compound & space group & system & theory & remark & heat of formation [eV/atom] \\
\hline
TiNiGeSi & Pmn2$_1$ & - & DFT (PBEsol) & - & -0.5 \\
ordered VAs$_{0.5}$P$_{3.5}$ & Cc & - & DFT (PBE) & - & -0.3 \\
TiNbC$_2$ & P4/mmm & - & DFT (r2SCAN) & - & -0.9 \\
ZrPtS$_4$ & P2/m & - & PBE+D3(BJ) & - & -1.0 \\
AsNbO$_4$ & Cmmm & - & SevenNet-l3i5 (machine-learned potential) & - & -1.8 \\
ScNbN$_2$Cl$_2$ & P$\bar{6}$m2 & - & MACE-MPA-0 (machine-learned potential) & - & -1.0 \\
Heusler LiPd2Ge & Fm-3m & - & DFT-LDA & - & -0.6 \\
Sr$_2$TiSnO$_6$ & Pmm2 & - & DFT (PBEsol) & - & -2.7 \\
TaNb$_2$N$_3$ & R32 & - & DFT (PBEsol) & - & -1.4 \\
HfSi$_3$O$_8$ & C2 & - & DFT (r2SCAN) & doubtful: it includes the strain energy of another functional's geometry & -3.1 \\
TaNiGe$_2$ & I4/mmm & - & PET-OMat-S (machine-learned potential) & - & 0.1 \\
Ca$_2$TiNbO$_6$ & P4/mmm & - & DFT (r2SCAN) & doubtful: it includes the strain energy of another functional's geometry & -3.2 \\
ordered Ca$_2$Sb$_{0.5}$As$_{0.5}$ & I4mm & - & DFT (PBEsol) & - & -0.9 \\
Cu$_3$PS$_3$ & R3c & - & DFT (r2SCAN) & - & -0.2 \\
PbSi$_5$C$_4$Ge$_2$ & P3m1 & - & DFT (PBE) & doubtful: it includes the strain energy of another functional's geometry & 0.4 \\
ordered CsBr$_{0.5}$I$_{0.5}$ & P4/mmm & - & DFT (r2SCAN) & - & -2.0 \\
Ba$_2$TiPbO$_6$ & P4/mmm & - & DFT (PBE) & doubtful: it includes the strain energy of another functional's geometry & -2.3 \\
CaAg$_4$Bi$_2$ & R$\bar{3}$m & - & MACE-MPA-0 (machine-learned potential) & - & -0.2 \\
SnSi$_2$Ge$_3$ & Cm & Cm configuration, 50% heteroatomic pairs & DFT-LDA & - & 0.1 \\
TlGaSeTe & P4mm & - & DFT (r2SCAN) & doubtful: it includes the strain energy of another functional's geometry & -0.1 \\
ZrTiTa2Si4 & Pmm2 & - & DFT-LDA & doubtful: it includes the strain energy of another functional's geometry & -0.4 \\
CsCu$_2$F$_3$ & Cmcm & - & DFT (PBEsol) & - & -1.5 \\
LaScY$_2$O$_6$ & P3m1 & - & DFT (PBE) & - & -3.4 \\
VFeSb & F$\bar{4}$3m & - & DFT (PBEsol) & - & -0.3 \\